First-principles data

Q: What does PET-MAD-S 1.6 (machine-learned potential) give for As$_2$In$_7$Sb$_5$ (R3m)?
A: The energy of formation is -0.26 eV per atom.

Q: What does HSE06 give for I$_2$Li$_6$OS (Fm-3m)?
A: The energy of formation is -1.51 eV per atom.